When orthorhombic nickel trialuminide [Pnma] (Fe3C-type structure (c < a < b), uniaxial tension along [010]) is calculated with r2SCAN meta-GGA (remark: past the first instability in r2SCAN), the lowest zone-centre optical phonon frequency at 12.5% tensile strain, negative if imaginary is 2.94 THz.
When the aqueous cleavage of the Si-Ge bond of Si(OH)3-Ge(SiH3)3 (a cluster model of SiGe) by HF (3 further explicit waters, etchant at 1 mol/L, associative path) is calculated with ωB97M-V/C-PCM//B3LYP-D4 (remark: this method missed its lab check; ωB97M-V's barriers for Ge and SiGe are far above those from measured etch rates), the Δ‡G at 25 °C (greatest increase from the reactants or any preceding local minimum) is 65.5 kJ/mol and the log10 of the Eyring rate constant per bond (s⁻¹) at 25 °C and 1 M etchant is 1.3.
When the O(i)–O(i) pair in orthorhombic hafnium oxide [Pca21] (charge +1, spin 1/2, about C1 symmetry, nucleus: O with 1 O at 1.32 Å and 3 Hf at 2.15 to 2.80 Å, part of the defect, 1.32 Å from the atom with the most spin) is calculated with HSE06 hybrid DFT (remark: this charge is never the stable one; the electron may be partly the host's own), the oxygen-17 hyperfine interaction tensor eigenvalue closest to zero is 26.3 MHz, the ¹⁷O A-tensor eigenvalue of intermediate magnitude is 30.7 MHz, the ¹⁷O HFC principal value A_ii (greatest in magnitude) is -149 MHz and the A_iso^core(¹⁷O) is 47.4 MHz.
We ran r2SCAN meta-GGA on an O atom (bonded to 2 In and 2 Zn; 3.15 Å from the defect) at an O vacancy (charge 0; the missing O was bonded to 1 In and 2 Ga; nearest metals Ga at 1.1 Å, Ga at 1.7 Å, In at 2.6 Å, In at 3.0 Å and Zn at 3.3 Å) in amorphous In-Ga-Zn oxide (In:Ga:Zn = 2:1:1) (remark: such values missed their lab check; a learned potential made the glass) and found that its NQCC C_Q for ¹⁷O is 3.73 MHz and its η_Q is 0.59.
When the Fe(Y) defect in cubic yttrium oxide [Ia-3] (minimum-energy configuration at every charge state) is calculated with DD-r2SCAN (remark: the supercell may bias an open shell's anisotropy; not checked against measurements), the algebraically smallest eigenvalue of P_ij, the elastic dipole tensor, in the 0 charge state (positive if the crystal expands) is -13.0 eV, the middle principal value of the elastic dipole tensor P_ij at q = 0 (positive = expands the crystal) is -13.0 eV and the highest principal component of the elastic dipole tensor, P_max (charge state 0, positive for expansion of the host) is -9.7 eV.
We ran rev-vdW-DF2 on an ordered monolayer of the carboxylic acid C9H18O2 (R-COOH → RCOO* + ½ H2, R = octyl) on unmodified titanium (0001) (grafting density 5.39 molecules/nm², 2 per simulation cell) (remark: not checked against measurements; r2SCAN+rVV10's magnetism here may be an artefact) and found that its substrate workfunction (WF) before SAM deposition is 4.56 eV.
When reacted TiBr4 (split into Br3Ti (on Ir and O) and Br (on Ir)) on (2×2)-O_fcc/Ir(111) at θ_O = 0.25 (at a coverage of 0.98/nm²) is calculated with r2SCAN on r2SCAN+rVV10 geometries (remark: other products may be lower), the electron work function (EWF) with adsorbate is 5.95 eV.
We ran r2SCAN meta-GGA on the Ru(Ti) defect in orthorhombic titanium disilicide [Cmcm] (remark: not checked against measurements) and found that its solution energy of Ru relative to bulk Ru and bulk Ti is 2.01 eV.
We ran DD-PBE0 on HSE06 geometries on N on O's site next to Zn on In's site in bixbyite In2O3 [Ia-3] (charge -1, spin 1/2, on the In site with 6 O at a mean 2.19 Å, about C1 symmetry, nucleus: In with 1 N at 2.11 Å and 5 O at 2.20 to 2.23 Å, 2.11 Å from the atom with the most spin) (remark: the isotropic part lacks core polarization) and found that its A_iso(¹¹⁵In) is -219 MHz and its ¹¹⁵In dipolar hyperfine coupling T (A∥ = A_iso + 2T) is -2.74 MHz.
We ran optB88-vdW//rev-vdW-DF2 on Al(acac)Cl2 adsorbed on Al/Cu-terminated η2-CuAl(001) (axes b < c < a) (acac: acetylacetonate) (remark: the same calculation in rev-vdW-DF2 missed its lab check on binding energies) and found that its harmonic-oscillator adsorption free energy at 10 Pa, 200 °C is -1.09 eV, its harmonic-oscillator adsorption free energy at 10 Pa, 300 °C is -0.78 eV and its harmonic-oscillator adsorption free energy at 10 Pa, 400 °C is -0.46 eV.
When the reaction Si-H* + Cu(dmap)2 → Si-Cu(dmap)* + Hdmap (ligand exchange on a hydrogen-ended surface; dmap = 1-dimethylamino-2-propoxo) on Si(100)-(2×1), with one H on each dimer atom (1.18 nm² cell) is calculated with RPBE//r2SCAN+rVV10 (remark: not checked against measurements; a lower path may exist; the saddle may be that of another motion), the overall activation energy, largest rise from any state to a later one, with desorption included is 1.24 eV.
When the band of the symmetric C-H stretch of CH3 bonded to N (6 modes per cell) at the reacting site after the step B-O-H* + Hf(NMe2)4 → B-O-Hf(NMe2)3* + HNMe2 (earlier: BCl3 binds at O-H and loses Cl as HCl, then H2O replaces the grafted group's Cl with OH, releasing HCl (twice)) on α-cristobalite SiO2(101) with 4.9 single silanols per nm² (1.6 nm² cell) is calculated with r2SCAN+rVV10 (remark: not checked against measurements; the product may have lower forms), the infrared intensity per cell for polarization perpendicular to the surface is 180 km/mol.
When gaseous GaMe2(PH3) (name: dimethyl(phosphine)gallium) is calculated with G0W0@ωB97X-D3(BJ)//ωB97X-D3(BJ) (remark: not checked against measurements), the binding energy of the occupied level numbered 7 from the HOMO, degenerate sets counted once is 13.5 eV, the binding energy of the occupied level numbered 8 from the HOMO, degenerate sets counted once is 13.6 eV, the binding energy of the occupied level numbered 9 from the HOMO, degenerate sets counted once is 14.0 eV, the binding energy of the occupied level numbered 10 from the HOMO, degenerate sets counted once is 14.4 eV, the binding energy of the occupied level numbered 11 from the HOMO, degenerate sets counted once is 14.7 eV and the binding energy of the occupied level numbered 12 from the HOMO, degenerate sets counted once is 21.3 eV.
We ran rev-vdW-DF2 on the reaction 7 [Al(CH3)2Cl]2(g) + ZrF4(g) → ZrAl3(s) + 7 Al(CH3)Cl2(g) + 4 AlF(g) + 21 CH3(g) (remark: this method missed its lab check, putting depositions too far uphill) and found that its E_elec(products) − E_elec(reactants) is 52.50 eV, its free energy of reaction, ΔG_r, at 200 °C and a partial pressure of 1 bar for each gas is 33.06 eV, its free energy of reaction, ΔG_r, at 300 °C and a partial pressure of 1 bar for each gas is 29.53 eV and its free energy of reaction, ΔG_r, at 400 °C and a partial pressure of 1 bar for each gas is 26.04 eV.
We ran r2SCAN meta-GGA on an O atom (bonded to 3 In and 1 Zn; 2.51 Å from the defect) at interstitial H (charge -1; as H on metal; nearest metals Zn at 1.7 Å, In at 2.1 Å, In at 2.2 Å, In at 3.0 Å and In at 3.0 Å) in a-InZnO (In:Zn = 2:1) (remark: not checked against measurements; a learned potential made the glass; usually not the lowest form at this charge; without the cell's charged background, about 0.2 eV higher per unit of positive charge; with the core hole its sign may differ) and found that its O 1s binding energy shift in the initial-state approximation, relative to the O mean in the pristine film is 0.07 eV and its defect-induced initial-state shift in the O 1s binding energy of the same atom is -0.24 eV.
We ran rev-vdW-DF2//r2SCAN+rVV10 on the ligand transfer F* + CH3OH → OCH3* + HF, which hands OCH3 to a top Zr atom (originally bonded to 6 F) on ZrF4 (β polymorph), (100) surface (simulation cell with a 1.54 nm² cross-section parallel to the surface) (remark: r2SCAN+rVV10 missed its lab check on barriers; the saddle may be that of another motion) and found that its ΔE‡ relative to the adsorbed state is 1.16 eV, its energy of the transition state relative to the isolated reactants is -0.16 eV, its reverse reaction barrier with the products still adsorbed is 0.13 eV and its overall energy barrier, desorption included (largest energy rise from any state to any later state) is 1.24 eV.
When N on O's site in amorphous Ga-Zn oxide (Ga:Zn = 5:1) (at an O site originally bonded to Ga at 1.81 Å, Ga at 1.92 Å, Zn at 2.02 Å) is calculated with r2SCAN meta-GGA (remark: a learned potential made the glass; not checked against measurements, and a related check on crystals missed; one site in one model), the (+/-) defect level above the top of the valence band is 0.99 eV.
When tetragonal (P42/nmc) Hf0.75Zr0.25O2 with Si on 3.12% of the cation sites (stress-free, one quasi-random Hf23Zr8SiO64 cell) is calculated with HSE06 on r2SCAN+rVV10 geometries (remark: not checked against measurements; the tetragonal cell is distorted, and is tetragonal only on average), the calculated energy band gap (counting any defect levels) is 5.8 eV.
We ran HSE06 on r2SCAN+rVV10 geometries on an anatase TiO2 supercell of 12 formula units with 4 Zn and 8 Sb substituting for Ti (energetically preferred among sampled configurations, mechanically free) (remark: the same calculation in r2SCAN+rVV10 missed its lab check; these methods wrongly put other TiO2 phases below rutile) and found that its total-energy difference (this phase minus rutile) is 296.8 meV per formula unit.
We ran r2SCAN+rVV10//rev-vdW-DF2 on the reaction Mo(N(CH3)2)4* → Mo(CH3NCH2)(N(CH3)2)3* + H* on Si-terminated tetragonal MoSi2(112) precovered with 4.8 H per nm² (1.65 nm² of surface per periodic cell) (remark: the same calculation in rev-vdW-DF2 missed its lab check on clean surfaces' barriers; the surface itself rearranges; any barrier to entering the layer is left out) and found that its saddle-point energy with respect to the gaseous reactant is -2.59 eV.
We ran PBE0-D3(BJ)//ωB97X-D3(BJ) on the reactant complex of the gas-phase ligand exchange AlH(C2H5)2 + AlH3 → AlH2(C2H5) + AlH2(C2H5) (singlet spin state) (remark: not checked against measurements) and found that its enthalpy minus the summed enthalpies of the isolated reactants, all at 298 K is -156.8 kJ/mol.
We ran r2SCAN meta-GGA on a Ga atom (bonded to 4 O; 3.41 Å from the defect) at interstitial H (charge +1; as a hydroxyl; nearest metals Zn at 2.6 Å, In at 2.6 Å, In at 2.7 Å, Zn at 2.9 Å and Ga at 3.2 Å) in amorphous phase of InGaZnO4 (270 K/ps quench) (remark: such values missed their lab check; a learned potential made the glass; includes a lasting rearrangement of the glass) and found that its ⁷¹Ga quadrupole coupling constant (C_Q) is 12.1 MHz and its η_Q is 0.76.
We ran harmonic transition-state theory on rev-vdW-DF2 on the elementary step HCN* → CH* + N* at the Si/Ti-terminated (0001) surface of Ti5Si3 (remark: this method missed its lab check on barriers; the program warned about an electronic state) and found that its log10 of the forward rate constant in s⁻¹ at 200 °C is -3.0, its log10 of the forward rate constant in s⁻¹ at 300 °C is -0.2, its log10 of the forward rate constant in s⁻¹ at 400 °C is 1.9 and its log10 of the reactive uptake coefficient per gas-surface collision at T = 300 °C is 0.0.
We ran ωB97X-D3(BJ) on the gas-phase insertion TaH3Cp2 + SiHCl → TaH2(SiH2Cl)Cp2 and found that its ΔS‡ (298 K, 1 bar, singlet path, vs. separated reactants) is -169.5 J/(mol K) and its ZPVE term in the enthalpy barrier for the singlet channel with respect to infinitely separated reactants is 8.8 kJ/mol.